Computed values

Calculations on Pb2CdSeTe2 in I4mm (+3% biaxial strain in the (001) plane) with r2SCAN (remark: doubtful) yield a density of states N(E) averaged over approximately E_F ± 0.2 eV of 0.028 states/eV per atom.
With PBE, we obtain for L12 Ni3Fe in Pm-3m a density of states N(E) averaged over approximately E_F ± 0.2 eV of 0.727 states/eV per atom, an average v_F of 3.349 10⁵ m/s, a spin polarization ratio near the Fermi energy of -59.64 %, a largest local magnetic moment (spin contribution) of 2.939 Bohr magnetons and a structural energy difference relative to the R-3m form of -81.45 meV/atom. In experiments on Ni3Fe (Pm-3m), the ordered moment is 3.1 μB (single crystal, for Fe, 300 K, atomically ordered, neutron scattering).
With SCAN, we obtain for ZrTi2TaSi4 in Pmmm (at 16 GPa) a density of states N(E) averaged over approximately E_F ± 0.2 eV of 0.423 states/eV per atom.
Calculations on PrNi2B2C in I4/mmm (+2.4% biaxial strain in the (110) plane, other dimensions held) with PBEsol (remark: doubtful: the cells may be in different spin or electronic states, so their differences needn't come from the stated change) yield a density of states N(E) averaged over approximately E_F ± 0.2 eV of 1.614 states/eV per atom, a spin polarization ratio near the Fermi energy of 70.87 %, a largest local magnetic moment (spin contribution) of 1.774 Bohr magnetons and a ΔE vs. the undeformed cell of 14.51 meV/atom.
With LDA, we obtain for Cd6As3Sb in R-3m a density of states N(E) averaged over approximately E_F ± 0.2 eV of 0.311 states/eV per atom.
With r2SCAN, we obtain for fcc palladium (at 6 GPa) a density of states N(E) averaged over approximately E_F ± 0.2 eV of 2.006 states/eV per atom, an average v_F of 3.030 10⁵ m/s and a melting temperature of 1842 K. As measured, Pd (Fm-3m) at ambient pressure has a melting point of 1552 °C (99.99% purity).
With PBE, we obtain for zinc silicon nitride (ZnSiN2) in P-6m2 a density of states N(E) averaged over approximately E_F ± 0.2 eV of 0.274 states/eV per atom and an average v_F of 5.268 10⁵ m/s.
Calculations on ScHfCu2 in P4/mmm (+1% uniaxial strain along [100]) with PBEsol yield a density of states N(E) averaged over approximately E_F ± 0.2 eV of 1.115 states/eV per atom, a ΔE vs. the undeformed cell of 0.162 meV/atom and a uniaxial normal stress (compression negative) of 0.446 GPa.
Calculations on Co2Ni2GeSi3 in Pm (-4.5% biaxial strain in the (100) plane) with PBEsol yield a density of states N(E) averaged over approximately E_F ± 0.2 eV of 0.397 states/eV per atom, a ΔE vs. the undeformed cell of 40.27 meV/atom and an average in-plane stress (σ_xx + σ_yy)/2 (tensile > 0) of -12.28 GPa.
With r2SCAN, we obtain for CaCu5-type SrCu5 (+4.5% biaxial strain in the (0001) plane) a density of states N(E) averaged over approximately E_F ± 0.2 eV of 0.401 states/eV per atom, a ΔE vs. the undeformed cell of 22.57 meV/atom and an average in-plane stress (σ_xx + σ_yy)/2 (tensile > 0) of 4.960 GPa.
Calculations on NbW2Mo3 in C2/m (-1.6% biaxial strain in the (010) plane) with PBEsol yield a density of states N(E) averaged over approximately E_F ± 0.2 eV of 0.465 states/eV per atom, a ΔE vs. the undeformed cell of 12.30 meV/atom and an average in-plane stress (σ_xx + σ_yy)/2 (tensile > 0) of -7.983 GPa.
Calculations on Lu2NiSiS6 in P4/mmm (on the lattice of La2NiSiS6) with PBE yield a density of states N(E) averaged over approximately E_F ± 0.2 eV of 0.406 states/eV per atom.
Calculations on hafnium ditelluride (HfTe2) in P-3m1 (+2.4% biaxial strain in the (0001) plane) with PBE+D3(BJ) yield a density of states N(E) averaged over approximately E_F ± 0.2 eV of 0.256 states/eV per atom, an average v_F of 4.362 10⁵ m/s, a ΔE vs. the undeformed cell of 8.377 meV/atom and an average in-plane stress (σ_xx + σ_yy)/2 (tensile > 0) of 1.902 GPa.
Calculations on L12 PdCu3 in Pm-3m (-4.5% biaxial strain in the (001) plane, other dimensions held) with PBEsol yield a density of states N(E) averaged over approximately E_F ± 0.2 eV of 0.341 states/eV per atom, an average v_F of 7.394 10⁵ m/s, a ΔE vs. the undeformed cell of 69.11 meV/atom and an average in-plane stress (σ_xx + σ_yy)/2 (tensile > 0) of -22.35 GPa.
With r2SCAN, we obtain for TiGa3 in Pm-3m a density of states N(E) averaged over approximately E_F ± 0.2 eV of 0.516 states/eV per atom.
Calculations on PtGe3Se3Te in P4/mmm with LDA (remark: doubtful) yield a density of states N(E) averaged over approximately E_F ± 0.2 eV of 0.255 states/eV per atom.